Simulation summary

Compound  Space group  Functional  Result
MoS2Se2W  P2/m  HSE06+D3  mean nearest-neighbour (NN) distance of tungsten for a coordination number of 6 2.448 Å; mean nearest-neighbour (NN) distance of molybdenum for a coordination number of 6 2.447 Å
W2VSe6  Cm  r²SCAN+D3(BJ)  mean nearest-neighbour (NN) distance of tungsten for a coordination number of 6 2.526 Å
NbSe6W2  Cm  r²SCAN+D3(BJ)  mean nearest-neighbour (NN) distance of tungsten for a coordination number of 6 2.535 Å
IrW3O8  Immm  r²SCAN  mean nearest-neighbour (NN) distance of tungsten for a coordination number of 6 2.011 Å